Simulation summary

r2SCAN, of the electrons alone, at long wavelengths gives Ra3SiO [Pnma] a birefringence of 0.112 and a refractive index of 3.715.

rev-vdW-DF2 predicts that Sb4Se3 [R-3m] has a density of 6.05 g/cm³, an energy above competing phases of 2 meV/atom and a states at Fermi level of 0.03 per eV per atom.

HSE06 hybrid DFT predicts that Li3Ba2NbN4 [C2/c] has an electronic permittivity of 5.24, a lowest optical vibration at Γ of 38 cm⁻¹ and a highest vibration at Γ, with the longitudinal shift of 836 cm⁻¹.

r2SCAN meta-GGA predicts that NiLi2GeO4 [P2/c] has a shear modulus of 88 GPa and a Young's modulus of 217 GPa.